First-principles data

We ran r²SCAN+U on MgTi8O16 (space group P1) and found that its effective hole mass along a direction 8 degrees from the crystallographic b axis is 2.1 m₀, its mh* (19° from c) is 8.2 m₀ and its mh at 19° to the (100) plane normal is 19 m₀.

When DyCoSn (space group Pnma) is calculated with DFT-r2SCAN, the maximum atomic-sphere spin moment excluding 4f moments is 1.62 μB, the average spin splitting within 1 eV below the valence band maximum is 0.045 eV, the average spin splitting within 1 eV above the conduction band minimum is 0.064 eV and the min E(other magnetic orders) − min E(altermagnetic orders) is 13 meV per magnetic atom.

When Mg2VAu8 (space group C2/m) is calculated with DFT-r2SCAN, the atomic volume is 17.2 A^3/atom.

When Zr6Co2Al (space group Immm) is calculated with DFT-r2SCAN, the Zr 4d electron count per atom (filled states) is 3.1, the centre of gravity of the occupied Zr 4d states with respect to the Fermi energy is -1.78 eV, the Co 3d electron count per atom (filled states) is 7.9, the centre of gravity of the occupied Co 3d states with respect to the Fermi energy is -2.11 eV, the Al 3p electron count per atom (filled states) is 2.5 and the centre of gravity of the occupied Al 3p states with respect to the Fermi energy is -2.28 eV.

We ran DFT-r2SCAN on La2Zn (space group Cmcm) and found that its resistivity–mean free path product along the worst axis is 24.6 ×10⁻¹⁶ Ω m².

We ran DFT-r2SCAN on Hf4IrBi2 (space group I4/mcm) and found that its mean interband ε″ (800–2500 nm) is 29.

When ZrNi2Sn2 (space group P4/nmm) is calculated with DFT-r2SCAN, the reflectance at 450 nm is 53 %, the reflectance at 550 nm is 52 %, the reflectance at 633 nm is 50 % and the reflectance at 650 nm is 50 %.

We ran DFT-r2SCAN on schaurteite (Ca3Ge(SO4)2(OH)6·3H2O) and found that its shortest H–O distance is 0.97 angstrom, its shortest S–O distance is 1.47 angstrom, its shortest Ge–O distance is 1.90 angstrom and its shortest Ca–O distance is 2.34 angstrom.

We ran DFT-r2SCAN on NiRh2Pd (space group P4/mmm) and found that its Pd-site Vzz is 0.68 ×10²¹ V/m², its (Vxx − Vyy)/Vzz at the Pd site is 0.00, its magnitude of the Pd quadrupole coupling constant is 10.9 MHz and its highest pure quadrupole resonance frequency of palladium is 3.26 MHz.

We ran r²SCAN+U on Mn2Fe3Ti(PO4)6 (space group P1) and found that its magnetization is 0.37 T.

When BaPdCl4 (space group Pbcn) is calculated with r²SCAN+rVV10, the bulk modulus K is 29 GPa.

We ran r²SCAN + spin-orbit coupling on Na6SeO6 (space group R-3) and found that its SOC-induced valence-band spin splitting is 0.00 meV, its valence-band spin-splitting coefficient α is 0.00 eV Å, its conduction-electron spin splitting is 0.00 meV and its spin-splitting coefficient αCB is 0.00 eV Å.